crystal	case	functional	remark	result
amorphous mixed oxide of indium, gallium and zinc in the atomic proportions 1:3:6	O atom (bonded to 2 Ga and 1 Zn; 2.77 Å from the defect) at an O vacancy holding one H (charge -1; as H on metal; the missing O was bonded to 4 Zn; nearest metals Zn at 1.6 Å, Zn at 1.8 Å, Zn at 1.8 Å, Zn at 2.3 Å and Zn at 3.1 Å)	r2SCAN meta-GGA	not checked against measurements; a learned potential made the glass; metals trap two of the electrons, and in HSE06 such forms are almost never as stable as charge +1; without the cell's charged background, about 0.2 eV higher per unit of positive charge; with the core hole its sign may differ	initial-state O 1s binding energy relative to the average for oxygen in the defect-free film 0.35 eV; O 1s binding energy shift in the initial-state approximation, relative to the same atom without the defect -0.10 eV
amorphous Ga2O3	O atom (bonded to 3 Ga; 2.84 Å from the defect) at interstitial H (charge -1; as H on metal; nearest metals Ga at 1.6 Å, Ga at 1.8 Å, Ga at 3.3 Å, Ga at 3.3 Å and Ga at 3.4 Å)	r2SCAN meta-GGA	not checked against measurements; a learned potential made the glass; usually not the lowest form at this charge; without the cell's charged background, about 0.2 eV higher per unit of positive charge; with the core hole its sign may differ	initial-state O 1s binding energy relative to the average for oxygen in the defect-free film 0.11 eV; O 1s binding energy shift in the initial-state approximation, relative to the same atom without the defect 0.41 eV
InGaZnO4 quenched into the amorphous state at 3 K ps⁻¹	O atom (neighbours Ga at 1.86 Å (which has 4 O), Ga at 1.86 Å (5 O), Zn at 1.93 Å (4 O)), defect-free, quenched sample 6	r2SCAN meta-GGA	not checked against measurements; a learned potential made the glass	initial-state O 1s binding energy relative to the average for oxygen in the defect-free film -0.11 eV
amorphous Ga-Zn-O with Ga:Zn = 1:2	O atom (bonded to 2 Ga and 2 Zn; 3.61 Å from the defect) at an O vacancy holding two H (charge +2; as one H on metal and a hydroxyl; the missing O was bonded to 1 Ga and 3 Zn; nearest metals Ga at 1.7 Å, Zn at 2.3 Å, Zn at 2.8 Å, Zn at 3.0 Å and Zn at 3.4 Å)	r2SCAN meta-GGA	not checked against measurements; a learned potential made the glass; without the cell's charged background, about 0.2 eV higher per unit of positive charge; with the core hole its sign may differ	initial-state O 1s binding energy relative to the average for oxygen in the defect-free film 0.59 eV; O 1s binding energy shift in the initial-state approximation, relative to the same atom without the defect 0.04 eV
amorphous mixed oxide of indium, gallium and zinc in the atomic proportions 1:4:1	O atom (bonded to 3 Ga; 3.80 Å from the defect) at an O vacancy (charge 0; the missing O was bonded to 1 In and 3 Ga; nearest metals Ga at 1.5 Å, Ga at 2.0 Å, Ga at 2.4 Å, In at 2.5 Å and Ga at 3.2 Å)	r2SCAN meta-GGA	not checked against measurements; a learned potential made the glass; with the core hole its sign may differ	initial-state O 1s binding energy relative to the average for oxygen in the defect-free film -0.14 eV; O 1s binding energy shift in the initial-state approximation, relative to the same atom without the defect -0.01 eV
amorphous mixed oxide of indium, gallium and zinc in the atomic proportions 2:1:2	O atom (bonded to 1 In and 2 Ga; 2.69 Å from the defect) at interstitial H (charge -1; as H on metal; nearest metals Ga at 1.7 Å, In at 1.8 Å, Zn at 3.0 Å, In at 3.0 Å and Zn at 3.1 Å)	r2SCAN meta-GGA	not checked against measurements; a learned potential made the glass; usually not the lowest form at this charge; includes a lasting rearrangement of the glass; without the cell's charged background, about 0.2 eV higher per unit of positive charge; with the core hole its sign may differ	initial-state O 1s binding energy relative to the average for oxygen in the defect-free film 0.26 eV; O 1s binding energy shift in the initial-state approximation, relative to the same atom without the defect -0.17 eV
amorphous mixed oxide of indium, gallium and zinc in the atomic proportions 10:1:1	O atom (bonded to 4 In; 2.47 Å from the defect) at interstitial H (charge +1; as a hydroxyl; nearest metals In at 2.5 Å, In at 2.6 Å, In at 2.6 Å, In at 2.8 Å and In at 3.1 Å)	r2SCAN meta-GGA	not checked against measurements; a learned potential made the glass; includes a lasting rearrangement of the glass; without the cell's charged background, about 0.2 eV higher per unit of positive charge; with the core hole its sign may differ	initial-state O 1s binding energy relative to the average for oxygen in the defect-free film -0.21 eV; O 1s binding energy shift in the initial-state approximation, relative to the same atom without the defect -0.19 eV
amorphous In-Ga-Zn oxide (In:Ga:Zn = 3:1:2)	O atom (bonded to 1 In, 1 Ga and 1 Zn; to 2 In, 1 Ga and 1 Zn without the defect; 3.61 Å from the defect) at an O vacancy (charge +2; the missing O was bonded to 2 In and 1 Zn; nearest metals Zn at 2.2 Å, In at 2.3 Å, In at 2.4 Å, Zn at 2.7 Å and In at 3.0 Å)	r2SCAN meta-GGA	not checked against measurements; a learned potential made the glass; includes a lasting rearrangement of the glass; without the cell's charged background, about 0.2 eV higher per unit of positive charge; with the core hole its sign may differ	initial-state O 1s binding energy relative to the average for oxygen in the defect-free film 0.23 eV; O 1s binding energy shift in the initial-state approximation, relative to the same atom without the defect -0.13 eV